{"formula": "Bi2As2S3Te3", "case": "sheet", "xc": "HSE06", "calculated band gap [eV]": 0.92}
{"formula": "Sn₂GeSeTe₂", "sg": "P3m1", "xc": "PET-OMAD-S (machine-learned potential)", "remark": "without LO-TO splitting", "highest zone-center phonon frequency [cm⁻¹]": 152}
{"formula": "(101̄0)-oriented In surface", "sg": "P6₃/mmc", "case": "5.7 Å film", "xc": "optB88-vdW", "remark": "doubtful: it includes the strain energy of another functional's geometry", "surface energy [J/m²]": 0.41, "measured": "In (I4/mmm): mean surface energy = 0.63 J/m² (generally measured just below the melting point)"}
{"formula": "(112̄0)-oriented Cd₂PCl surface", "sg": "P3m1", "case": "6.4 Å film", "xc": "PBEsol", "electron affinity [eV]": 4.26}
{"formula": "CuPt-ordered InGaP₂", "xc": "LDA", "calculated widest gap near the Fermi level [eV]": 0.502, "calculated gap between filled and empty levels [eV]": 0.502, "measured": "band gap = 1.85 eV (CuPt-ordered, 298 K, ordered alloy, smallest gap observed)"}
{"formula": "(111)-oriented fluorite-type CoSi₂ surface", "sg": "Fm3̄m", "case": "18.6 Å film", "xc": "r2SCAN", "surface energy [J/m²]": 1.71}
{"formula": "Ba₂PCl", "sg": "R3̄m", "xc": "PBE", "calculated smallest direct gap [eV]": 1.475}
{"formula": "CrFeO₃", "sg": "R3̄", "case": "Ni_Fe, 1 in 8", "xc": "r2SCAN", "lattice constant a [Å]": 4.990, "lattice constant c [Å]": 13.61, "mean distance from the doped site to its 3 nearest neighbours [Å]": 1.988, "change in volume per atom [%]": -0.592}
{"formula": "(0001)-oriented alpha-Ti surface", "case": "20.9 Å film", "xc": "r2SCAN", "surface energy [J/m²]": 2.19, "measured": "Ti (P63/mmc): mean surface energy = 1.7 J/m²"}
{"formula": "Be₂BrCl₃", "sg": "Cm", "xc": "PBE+D3(BJ)", "shear modulus (Hill average) [GPa]": 6.69, "Young's modulus (Hill average) [GPa]": 16.67, "highest zone-centre vibration of the computed cell [cm⁻¹]": 668.0, "energy of mixing from BeCl2 and BeBr2 in the Ibam structure [meV/atom]": 2.191, "Poisson's ratio (Hill average)": 0.246}
{"formula": "NbWO₄", "sg": "Cm", "xc": "PBE+D3(BJ)", "volume [Å³ per atom]": 11.9}
{"formula": "(112̄0)-oriented MgCdSSe surface", "sg": "P3m1", "case": "6.3 Å film", "xc": "BLYP", "ionization potential [eV]": 5.89}
{"formula": "MgHgSe₂", "sg": "P4̄m2", "xc": "GW (G₀W₀@PBE)", "calculated band gap [eV]": 1.25}
{"formula": "Hf2TiS6", "sg": "C2/m", "case": "sheet, 1 layer", "xc": "rev-vdW-DF2", "ionization potential [eV]": 6.35}
{"formula": "C49 HfSi2", "sg": "Cmcm", "case": "(001) surface, 7.3 Å film", "xc": "MACE-MPA-0 (machine-learned potential)", "surface energy [J/m²]": 1.85}
{"formula": "(101̄0)-oriented In₃Al₃P₃Sb₂As surface", "sg": "P31m", "case": "18.9 Å film", "xc": "RPBE+D3", "remark": "doubtful: it includes the strain energy of another functional's geometry", "surface energy [J/m²]": 0.31}